| formula | space group | case | theory | remark | specific surface energy [J m⁻²] |
|---|---|---|---|---|---|
| Ag3Zn3Ga2 | C2/m | (010) surface, d_slab = 8.5 Å | r2SCAN+SOC | doubtful: it includes the strain energy of another functional's geometry | 0.87 |
| MgHf2Zr | P4mm | (110) surface, d_slab = 10.9 Å | SCAN+rVV10 | doubtful: it includes the strain energy of another functional's geometry | 1.80 |
| FrSnTe3 | P-1 | (001) surface, d_slab = 7.1 Å | PBEsol | - | 0.18 |
| HfTi2C | Cmmm | (100) surface, 11.4 Å film | r²SCAN | - | 1.98 |
| BaVNiAs2 | I-4m2 | (100) surface, d_slab = 5.9 Å | MACE-MPA-0 (machine-learned potential) | - | 1.00 |
| ScZrPtPd | F-43m | (110) surface, d_slab = 4.6 Å | HSE06 | doubtful: it includes the strain energy of another functional's geometry | 1.26 |
| MgSe2 | C2/m | (100) surface, d_slab = 9.2 Å | MACE-MPA-0 (machine-learned potential) | - | 0.19 |
| Sc2RhGeSi | C2/m | (010) surface, d_slab = 8.0 Å | vdW-DF3-opt1 | doubtful: it includes the strain energy of another functional's geometry | 2.09 |